First-principles data

Q: What does r²SCAN+rVV10 give for Sr3Ni2Sb4 in C2/m?
A: The G is 28.1 GPa, the elastic modulus (E) is 71.6 GPa, the Poisson's ratio ν is 0.27, the density ρ is 5.88 g/cm³, the K is 48.4 GPa and the universal anisotropy index A^U is 0.44.